Crystal & Symmetry & Functional & Volume [Å^3/atom] \\
\hline
pyrochlore Mo2Gd2O7 & - & PET-OMat-S (machine-learned potential) & 13 \\
rhombohedral HfGe5N8 & R-3m & LDA & 10 \\